Simulation summary

Formula & Symmetry & Functional & Remark & Formation energy from the elements [eV/atom] \\
\hline
Sr$_2$YS$_3$ & P-3m1 & HSE06 & doubtful: it includes the strain energy of another functional's geometry & -2.3 \\
Pt$_2$RhCu$_3$ & P4/mmm & MACE-MPA-0 (machine-learned potential) & - & 0.0 \\
Sr$_2$MgTeO$_6$ & C2/m & LDA & doubtful: it includes the strain energy of another functional's geometry & -2.7 \\
Rh$_7$Sn & Fm-3m & WC & - & -0.1 \\
MgAgBi & P4/nmm & PET-MAD-S 1.6 (machine-learned potential) & - & -0.1 \\
MgAu2AgAl2 & P-3m1 & r2SCAN+SOC & doubtful: it includes the strain energy of another functional's geometry & -0.4 \\
SnPb2S2I2 & C2/m & PBEsol & - & -0.6 \\
CsKScBiTe4 & P2/m & HSE06 & - & -1.1 \\
In$_3$GaS$_6$ & R3 & LDA & doubtful: it includes the strain energy of another functional's geometry & -0.6 \\
Fr$_3$Cs$_3$H$_2$F$_4$ & C2/m & PET-MAD-S 1.6 (machine-learned potential) & - & -1.9 \\
BaSrCaRuO6 & I-4 & HSE06 & - & -2.2 \\
TcNiPdSe$_6$ & P312 & r2SCAN & doubtful: it includes the strain energy of another functional's geometry & -0.2 \\
Cs$_2$KRbAg$_2$P$_2$ & Pm & r2SCAN & - & -0.4 \\
VSn$_2$S$_6$ & R-3 & r2SCAN+D3(BJ) & - & -0.7 \\
Ti$_6$CuTe$_2$ & P-62m & AM05 & - & -0.4 \\
Mg4Cu4As3P & I4mm & PBEsol & - & -0.4 \\